Task: estimate the HSE06 ΔSCF on r2SCAN+rVV10 geometries result for a Si atom (in C3H9Si; bonded to 3 C, and to N of the surface) of the adsorbed product of the step N-H* + SiMe3(NMe2) → N-SiMe3* + HNMe2 on Si(100)-(2×1) with every dimer capped by one NH2 and one H, the NH2 groups aligned on one side of the row (adsorbed at an areal density of 0.85/nm²) (remark: its lab check passed, but had no case like this; the product may have lower forms).
Answer: Si 2p3/2 binding energy (referenced to the vacuum level of the adsorbate-free surface, calibrated to one measured line) 104.81 eV and silicon 2p3/2 core-electron binding energy shift (ΔCEBE) from the same level in the substrate 1.46 eV

Q: What does HSE06 ΔSCF on r2SCAN+rVV10 geometries give for a Si atom (in Cl5Si2; bonded to 2 Cl and Si, and to O of the surface) of reacted Si2Cl6 (split into Cl5Si2 (on O) and Cl (on Si)) on dehydrated a-SiO2 surface carrying free OH groups (1.4 per nm²) alongside strained, exposed Si atoms (adsorbed at an areal density of 0.69/nm²) (remark: its lab check passed, but had no case like this; one small patch, and a learned potential made the glass; the surface is metastable, as it has a lower form; other products may be lower)?
A: The Si 2p3/2 binding energy (referenced to the vacuum level of the adsorbate-free surface, calibrated to one measured line) is 108.66 eV and the silicon 2p3/2 core-electron binding energy shift (ΔCEBE) from the same level in the substrate is -0.19 eV.